First-principles data

trigonal LaDyCu2Si2 (P-3m1, No. 164) | HSE06 | spin polarization P close to the Fermi level: -82.59 % | maximum spin magnetic moment on a single atom: 4.774 Bohr magnetons